First-principles data

Q: What does vdW-DF-cx give for Ir8CoRu (P4/m) (remark: doubtful: it includes the strain energy of another functional's geometry)?
A: The mixing energy relative to Ir$_{4}$Co and Ir$_{4}$Ru in the I4/m structure is 4.144 meV per atom.